DFT results

At the r2SCAN level, Cu2ZnGeS3Te in Cm shows a formation energy of -0.45 eV atom⁻¹.

According to LDA, HfZrPtTe6 in P3m1 has a formation energy of -0.71 eV atom⁻¹.

At the HSE06+BSE level, two-layer pseudowollastonite (CaSiO3) shows a refractive index at λ = 589 nm from the Bethe–Salpeter equation of 1.717. When it is measured, the refractive index is 1.611 (pseudowollastonite, at 589 nm).

According to PBEsol, K3RbSr4Bi4 in I4mm (remark: doubtful) has a ⟨ε_∞⟩ of 7.160 and a zero-frequency electronic refractive index (directional average) of 2.676.

According to PBEsol, Mg3HgRhNi in C2 has a formation energy of -0.25 eV atom⁻¹.

At the GFN1-xTB (tight binding) level, 4H hexagonal Ag (+1% biaxial strain in the (0001) plane) shows a wavenumber of the lowest-lying optical phonon at the Brillouin zone centre (negative if imaginary) of 49.70 cm^-1.

At the PBEsol level, Na3LiTe2 in P-4m2 (remark: without LO-TO splitting) shows a highest Γ-point phonon frequency of 262 cm^-1.

According to PBEsol, VGeSb in I4mm (remark: without LO-TO splitting) has a highest Γ-point phonon frequency of 234 cm^-1.

At the vdW-DF3-opt1 level, AuAg in P-6m2 shows a formation energy of -0.04 eV atom⁻¹. In experiments on Ag0.5Au0.5 (alloy, Fm-3m), the formation enthalpy is -0.95 kcal/mol (solid solution).

According to HSE06, In2GaAlP4 in Pm has a formation energy of -0.45 eV atom⁻¹.

At the PBEsol level, NaPrSe2 in R-3m shows a mass per unit volume of 5.054 g/cc, an average distance from each atom to its closest neighbor of 2.951 angstrom, a lattice parameter along the a axis of 4.218 angstrom, a unit-cell edge length c of 20.58 angstrom and an average Pr-site bond length (6 nearest neighbors) of 2.922 angstrom. When it is measured, a = 4.268, c = 20.78 Å (α-NaFeO2 type, hexagonal axes).

At the r2SCAN level, ScInN2 in Cm (remark: without LO-TO splitting) shows a highest Γ-point phonon frequency of 611 cm^-1.

At the AM05 level, BaNiSnGe2 in I4mm shows a formation energy of -0.48 eV atom⁻¹.

At the PET-OMAD-S (machine-learned potential) level, SrCaZn2Sn2 in P3m1 (remark: without LO-TO splitting) shows a highest Γ-point phonon frequency of 190 cm^-1.

According to PBEsol, Ca2InGaN2 in P4mm has a calculated VBM–CBM gap of 0.00 eV.

At the PBEsol level, Sr2ScTaO6 in P4/mmm shows a calculated minimum direct band gap of 2.834 eV.